| formula | space group | method | bulk modulus B0 [GPa] |
|---|---|---|---|
| tetragonal CdZnTe2 | P4/mmm | N12 | 52 |